Computed values

Nb6O12I7 [C2/m, no. 12] by r2SCAN+rVV10 => rigidity modulus 13 GPa, Young modulus 32 GPa